TlGeI3 (R3m), uniaxial strain ε = +0.8% along [0001]
functional: r²SCAN
orientationally averaged effective hole mass (harmonic average): 0.207 m_e
E(ε) − E(0): 0.022 meV per atom
longitudinal stress in uniaxial tension (+) or compression (−): 0.065 GPa

K2PtBr4 (potassium tetrabromoplatinate) (P4/mmm), +2.4% biaxial (001) strain at constant perpendicular cell length
functional: PBE
remark: doubtful
orientationally averaged effective hole mass (harmonic average): 4.624 m_e

BaCaHf2O6 (P4/mmm)
functional: PBEsol
remark: doubtful
orientationally averaged effective hole mass (harmonic average): 1.275 m_e

Si6GeC5 (P31m), +3% uniaxial deformation along [11-20], cell otherwise fixed
functional: PBE
orientationally averaged effective hole mass (harmonic average): 0.519 m_e
E(ε) − E(0): 11.80 meV per atom
longitudinal stress in uniaxial tension (+) or compression (−): 10.63 GPa

In3GaSe3S (P3m1), -3% biaxial strain in the (0001) plane
functional: PBE+D3(BJ)
orientationally averaged effective hole mass (harmonic average): 0.279 m_e
E(ε) − E(0): 13.99 meV per atom
mean in-plane stress σ_∥ (positive = tensile): -2.874 GPa

Sr6GaAs5 (P6_3/mcm)
functional: PBEsol
orientationally averaged effective hole mass (harmonic average): 0.813 m_e

MgSn5O6 (Cm)
functional: LDA
orientationally averaged effective hole mass (harmonic average): 0.846 m_e

SrSnO2 (R3m)
functional: PW91
orientationally averaged effective hole mass (harmonic average): 1.389 m_e

GaAlBN3 (P3m1)
functional: LDA
orientationally averaged effective hole mass (harmonic average): 0.689 m_e

ordered In0.2Ga0.8As (I-4)
functional: PBE
orientationally averaged effective hole mass (harmonic average): 0.057 m_e

Mg3ZnO4 (Pm-3m), +0.75% shear strain between [001] and [110]
functional: revPBE+U+D4
remark: doubtful
orientationally averaged effective hole mass (harmonic average): 1.005 m_e

ordered Si0.625Ge0.375 (P-43m), (111) biaxial strain, ε = +1.2%
functional: PBE
orientationally averaged effective hole mass (harmonic average): 0.159 m_e
E(ε) − E(0): 3.622 meV per atom
mean in-plane stress σ_∥ (positive = tensile): 2.183 GPa